Simulation summary

Formula & Space group & Case & Method & m$_{h}$* (harmonic average over directions) [mₑ] & Energy difference ΔE with respect to the unstrained lattice [meV/atom] & Average in-plane stress (tensile positive) [GPa] \\
\hline
ScGe2BiTe5 & P3m1 & -3% biaxial strain in the (0001) plane, other dimensions held & rev-vdW-DF2 & 0.125 & 18.23 & -3.439 \\